Within DFT-r2SCAN, an O atom (bonded to 2 In and 2 Ga; 2.71 Å from the defect) at an O vacancy (charge 0; the missing O was bonded to 2 In, 1 Ga and 1 Zn; nearest metals Zn at 1.5 Å, Ga at 1.7 Å, In at 2.2 Å, In at 2.7 Å and In at 3.2 Å) in amorphous indium gallium zinc oxide with an atomic ratio of In:Ga:Zn = 3:2:1 (remark: not checked against measurements; a learned potential made the glass; with the core hole its sign may differ) is found to have an O 1s XPS binding energy shift (initial-state approximation) referenced to the mean of all O sites in the defect-free film of 0.38 eV and an initial-state O 1s core-level shift (CLS) from the same atom's binding energy in the pristine structure of -0.01 eV.
The 13 O atoms (those within 4 Å of the defect) at an O vacancy (charge 0; the missing O was bonded to 3 Ga; nearest metals Ga at 1.5 Å, In at 2.2 Å, Ga at 2.8 Å, Ga at 2.9 Å and Ga at 3.4 Å) in amorphous In-Ga mixed oxide with a molar In-to-Ga ratio of 1:2 was studied in DFT-r2SCAN (remark: not checked against measurements; a learned potential made the glass), where its initial-state contribution to the mean oxygen 1s binding-energy shift from the same atoms in the absence of the defect equals -0.15 eV.
The band of the O-H stretch of OH bonded to Si (3 modes per cell) at the reacting site after the step O-H* + SiMe3(NMe2) → O-SiMe3* + HNMe2 on Si(111), with one OH on each top Si atom (1.2 nm² cell) was studied in r2SCAN+rVV10 (remark: not checked against measurements; an idealized termination; the product may have lower forms), where its surface-normal component of the infrared intensity per cell equals 63 km/mol.
An O atom (bonded to 3 Ga and 1 Zn at 1.85 to 2.40 Å) in amorphous Ga-Zn mixed oxide with a molar Ga-to-Zn ratio of 5:1 (defect-free, melt-quenched sample 3) was studied in LAK on r2SCAN geometries (remark: such values missed their lab check; a learned potential made the glass), where its ¹⁷O QCC (C_Q) equals 3.47 MHz.
Within rev-vdW-DF2 + harmonic transition-state theory, B penetration into RuAl(110) (Al/Ru termination) (θ_B = 1.3 atoms/nm², lowest surface minimum → lowest subsurface minimum ≤ 2.15 Å deep) (remark: not checked against measurements) is found to have a decadic logarithm of the 200 °C rate coefficient in s⁻¹ of 4.3, a decadic logarithm of the 300 °C rate coefficient in s⁻¹ of 5.8 and a decadic logarithm of the 400 °C rate coefficient in s⁻¹ of 6.8.
Within r2SCAN on HSE06 geometries, the Si_Zr-Sr_Zr complex in monoclinic zirconium oxide (charge -1, spin 1/2, about C1 symmetry, nucleus: Zr with 7 O at 2.07 to 2.28 Å, 2.17 Å from the atom with the most spin) (remark: this charge is never the stable one; the isotropic part is numerically unsure by about 3 MHz; the isotropic part lacks core polarization; in a test radical the isotropic part was over 25% off the all-electron value) is found to have an isotropic ⁹¹Zr HFCC of 6.40 MHz.
An In atom (bonded to 6 O; 2.75 Å from the defect) at interstitial H (charge +1; as a hydroxyl; nearest metals Zn at 2.2 Å, Zn at 2.5 Å, In at 2.7 Å, In at 2.8 Å and Zn at 2.8 Å) in amorphous In-Zn mixed oxide with a molar In-to-Zn ratio of 1:3 was studied in DFT-r2SCAN (remark: such values missed their lab check, which had only other elements; a learned potential made the glass), where its ¹¹⁵In quadrupole coupling C_Q (eQV_zz/h) equals 113 MHz and its quadrupole asymmetry parameter η equals 0.85.
Within LAK on r2SCAN geometries, an O atom (neighbours Ga at 1.89 Å (which has 5 O), Zn at 1.95 Å (4 O), Zn at 2.12 Å (4 O), Ga at 2.17 Å (4 O); 2.84 Å from the defect) at an O vacancy with one H 2.4 Å away (charge 0; as H on metal; the missing O was bonded to 1 Ga and 2 Zn; the metals nearest to the vacant site are Zn at 1.6 Å, Ga at 1.8 Å, Ga at 2.7 Å, Zn at 2.9 Å and Zn at 3.4 Å) in amorphous indium gallium zinc oxide with an atomic ratio of In:Ga:Zn = 1:3:6 (remark: not checked against measurements; a learned potential made the glass; this form is never the stable one in HSE06) is found to have a ¹⁷O isotropic hfcc of -64.1 MHz, a smallest-magnitude principal value of the ¹⁷O hyperfine tensor of -51.1 MHz, an intermediate-magnitude principal value of the ¹⁷O hyperfine tensor of -51.8 MHz and a ¹⁷O HFC tensor principal value of greatest magnitude of -89.4 MHz.
Within DD-r2SCAN, F on O's site next to Sc on Mg's site in MgO (space group Fm-3m) (in its lowest form at each charge) (remark: the pair may not be bound; not checked against measurements) is found to have a P_min (q = +2, EF at VBM), lowest principal value of the elastic dipole tensor Pij (P > 0 for expansion) of 9.1 eV, an intermediate principal value of the elastic dipole tensor (positive = expansive) for charge state +2, Fermi level at the VBM of 9.3 eV and a P_max(q = +2, EF = E_VBM), largest eigenvalue of the elastic dipole tensor (positive = expansion) of 9.3 eV.
Within HSE06 on r2SCAN+rVV10 geometries, lithium- and silicon-codoped wurtzite GaN, with 4.17% and 8.33% of cation sites occupied, respectively (cell relaxed to zero stress, single Ga42Si4Li2N48 SQS, all units switched together via the layered hexagonal phase) is found to have a computed bandgap (at the transition state) of 2.67 eV.
The Al_Y-Hf_Y complex in cubic yttrium(III) oxide (charge -1, C1 symmetry, further mode above the host's phonon bands: the only one, largest on an O with 1 Hf, 2 Y and 1 O as neighbours) was studied in DFT-r2SCAN, where its vibrational frequency in the harmonic approximation equals 732 cm^-1.
Within r2SCAN+rVV10//rev-vdW-DF2, the reaction H2* → 2 H* on Si-terminated tetragonal WSi2(112) precovered with 14.5 Si per nm² (periodic surface cell of 1.24 square nanometres) (remark: not checked against measurements; the surface itself rearranges; the layer rearranges into a lower form than its reference; an adsorbed state may be short-lived; the search may have missed a lower arrangement of the layer) is found to have a surface reaction energy ΔE, each adsorbate in its own cell of -1.30 eV.